Simulation summary

r2SCAN run on La3BeCN2 [P4/mmm], (210) facet finished: E_surf = 0.85 J m⁻²
B3LYP run on Sr15Cu32MgO32 (strontium copper magnesium oxide) [P-4m2] finished: D_calc = 5.28 g/cm³, energy above the lowest-energy combination of other phases = 23 meV per atom
r2SCAN+rVV10 run on Ta4AsSe [P4mm] finished: cell volume per atom = 18.2 Å3/atom
r2SCAN+rVV10 run on Na11CuSi12O12N12 [P1] finished: K0 = 113 GPa
r2SCAN run on Ti3BN [P21/m], (001) facet finished: workfunction = 3.20 eV
r2SCAN run on ordered NiGe0.75Si0.25 [P21/m] finished: formation energy from the elements = -0.31 eV atom⁻¹
r2SCAN run on K2MgSbI [P4/nmm] finished: net spin moment = 0.00 μB/atom
r2SCAN+rVV10 run on graţianite (Bi2MnS4) finished: elastic shear modulus = 20 GPa, Young's modulus E = 51 GPa
HSE06 with spin-orbit coupling where it matters, at 300 K run on CuBe2AlTe3Se [P1], carriers: holes finished: hole density-of-states effective mass (HSE06) = 0.45 m_0
r2SCAN run on ReSi3P3 [R3m] finished: cell volume per atom = 19.0 Å3/atom
r2SCAN run on BaTaN2 (barium tantalum nitride) [P4/nmm] finished: formation energy from the elements = -1.18 eV atom⁻¹
r2SCAN+rVV10 run on Be2TeSe [Pna21] finished: K0 = 70 GPa